Computed values

| Compound | Case | Functional | Remark | Result |
|---|---|---|---|---|
| amorphous In-Ga-Zn oxide (In:Ga:Zn = 3:2:1) | In atom (bonded to 5 O; 3.55 Å from the defect) at interstitial H (charge +1; as a hydroxyl; nearest metals Ga at 2.5 Å, In at 2.6 Å, In at 2.8 Å, In at 3.1 Å and In at 3.3 Å) | DFT (r2SCAN) | such values missed their lab check, which had only other elements; a learned potential made the glass | ¹¹⁵In nuclear quadrupole coupling constant (C_Q) -257 MHz; electric-field-gradient (EFG) asymmetry η 0.73 |
| In-Zn-O in the amorphous phase (In:Zn at. ratio 5:1) | In atom (bonded to 5 O; 2.69 Å from the defect) at interstitial H (charge +1; as a hydroxyl; nearest metals Zn at 2.3 Å, Zn at 2.3 Å, In at 2.5 Å, In at 2.6 Å and In at 2.7 Å) | HSE06 on r2SCAN geometries | such values missed their lab check, which had only other elements; a learned potential made the glass | ¹¹⁵In nuclear quadrupole coupling constant (C_Q) -170 MHz |
| amorphous multicomponent oxide with In, Ga and Zn cations in a mole ratio of 4:1:1 | In atom (bonded to 6 O; 2.58 Å from the defect) at interstitial H (charge +1; as a hydroxyl; nearest metals In at 2.4 Å, In at 2.6 Å, In at 2.7 Å, Ga at 2.8 Å and Ga at 2.8 Å) | HSE06 on r2SCAN geometries | such values missed their lab check, which had only other elements; a learned potential made the glass; includes a lasting rearrangement of the glass | ¹¹⁵In nuclear quadrupole coupling constant (C_Q) -52 MHz |
| In-Ga-O in the amorphous phase (In:Ga at. ratio 2:1) | In atom (bonded to 5 O; to 6 O without the defect; 3.88 Å from the defect) at an O vacancy holding one H (charge +1; as H on metal; the missing O was bonded to 2 In and 2 Ga; nearest metals Ga at 2.0 Å, In at 2.0 Å, In at 2.2 Å, Ga at 2.5 Å and Ga at 3.7 Å) | DFT (r2SCAN) | such values missed their lab check, which had only other elements; a learned potential made the glass | ¹¹⁵In nuclear quadrupole coupling constant (C_Q) 343 MHz; electric-field-gradient (EFG) asymmetry η 0.42 |
| glassy In₂O₃ | In atom (bonded to 6 O at 2.10 to 2.27 Å), pristine structure from quench run 7 | r2SCAN with semicore states | such values missed their lab check, which had only other elements; a learned potential made the glass | ¹¹⁵In nuclear quadrupole coupling constant (C_Q) -171 MHz |
| In-Zn-O in the amorphous phase (In:Zn at. ratio 2:1) | In atom (bonded to 5 O; 3.97 Å from the defect) at interstitial H (charge +1; as a hydroxyl; nearest metals In at 2.5 Å, In at 2.6 Å, Zn at 2.7 Å, In at 2.8 Å and Zn at 2.9 Å) | HSE06 on r2SCAN geometries | such values missed their lab check, which had only other elements; a learned potential made the glass | ¹¹⁵In nuclear quadrupole coupling constant (C_Q) 168 MHz |
| amorphous In-Ga oxide (In:Ga = 3:1) | In atom (bonded to 5 O at 2.09 to 2.22 Å) (the lower in coupling of 2 such), defect-free, quenched sample 6 | r2SCAN with semicore states | such values missed their lab check, which had only other elements; a learned potential made the glass | ¹¹⁵In nuclear quadrupole coupling constant (C_Q) 166 MHz |
| In-Ga-O in the amorphous phase (In:Ga at. ratio 1:1) | In atom (bonded to 5 O; 3.66 Å from the defect) at interstitial H (charge +1; as a hydroxyl; nearest metals In at 2.5 Å, Ga at 2.5 Å, Ga at 2.7 Å, Ga at 3.1 Å and Ga at 3.1 Å) | LAK on r2SCAN geometries | such values missed their lab check, which had only other elements; a learned potential made the glass; includes a lasting rearrangement of the glass | ¹¹⁵In nuclear quadrupole coupling constant (C_Q) 84 MHz |
| amorphous multicomponent oxide with In, Ga and Zn cations in a mole ratio of 3:1:1 | In atom (bonded to 6 O; 3.85 Å from the defect) at an O vacancy holding one H (charge -1; as H on metal; the missing O was bonded to 4 In; nearest metals In at 2.2 Å, In at 2.3 Å, In at 2.5 Å, In at 2.6 Å and Ga at 3.5 Å) | LAK on r2SCAN geometries | such values missed their lab check, which had only other elements; a learned potential made the glass; it may ionize in a larger cell; metals trap two of the electrons, and in HSE06 such forms are almost never as stable as charge +1; the sign means little, as η is near 1 | ¹¹⁵In nuclear quadrupole coupling constant (C_Q) 195 MHz |
| In-Zn-O in the amorphous phase (In:Zn at. ratio 1:2) | In atom (bonded to 5 O at 2.11 to 2.25 Å), pristine structure from quench run 3 | r2SCAN with semicore states | such values missed their lab check, which had only other elements; a learned potential made the glass | ¹¹⁵In nuclear quadrupole coupling constant (C_Q) -179 MHz |
| amorphous In-Ga-Zn oxide (In:Ga:Zn = 10:1:1) | In atom (neighbours O at 2.14, 2.25, 2.25, 2.41 and 2.57 Å; H at 1.75 Å; nearest metal Zn at 3.06 Å; 1.75 Å from the defect) at an O vacancy holding one H (charge -1; as H on metal; the missing O was bonded to 4 In; nearest metals In at 2.0 Å, In at 2.5 Å, In at 2.5 Å, Ga at 2.7 Å and In at 3.2 Å) | DFT (r2SCAN) | such values missed their lab check, which had only other elements; a learned potential made the glass; it may ionize in a larger cell; metals trap two of the electrons, and in HSE06 such forms are almost never as stable as charge +1; includes a lasting rearrangement of the glass | ¹¹⁵In nuclear quadrupole coupling constant (C_Q) -437 MHz; electric-field-gradient (EFG) asymmetry η 0.29 |
| amorphous multicomponent oxide with In, Ga and Zn cations in a mole ratio of 2:1:3 | In atom (bonded to 5 O; 3.20 Å from the defect) at interstitial H (charge +1; as a hydroxyl; nearest metals In at 2.6 Å, Ga at 2.6 Å, In at 2.7 Å, In at 3.1 Å and In at 3.2 Å) | LAK on r2SCAN geometries | such values missed their lab check, which had only other elements; a learned potential made the glass; includes a lasting rearrangement of the glass | ¹¹⁵In nuclear quadrupole coupling constant (C_Q) -211 MHz |